DFT results

With DFT-PBEsol, we obtain for a ScLiSi₂O₆ pyroxene(001) slab (space group C2/c) (film 10.1 angstroms in thickness) an ionisation energy of 5.9 eV. With DFT (LDA), we obtain for a 2D sheet of CeH₂P₂O₆ (space group P3̄m1) (layer number N = 1) an ionisation energy of 6.9 eV. With r²SCAN+D4, we obtain for a ZnCd₄SeTe₄(010) slab (space group Cm) (film 4.5 angstroms in thickness) an ionisation energy of 5.7 eV. With DFT (r2SCAN), we obtain for a BeCs₄P₂(112̄0) slab (space group R3̄m) (film 9.0 angstroms in thickness) an ionisation energy of 2.3 eV.